Calculated properties

Compound; Space group; Case; experiment; Method; Computed E_g (direct) [eV]
hexagonal tungsten sulfide WS2; P63/mmc; -2% biaxial strain in the (0001) plane; unstrained WS2 (P63/mmc): smallest direct gap = 1.98 eV (300 K, A exciton transition energy, exciton binding not added); GGA-PBEsol; 2.116
ScPb2SbO6; Imm2; -2.4% biaxial strain in the (100) plane; -; GGA-PBE; 2.777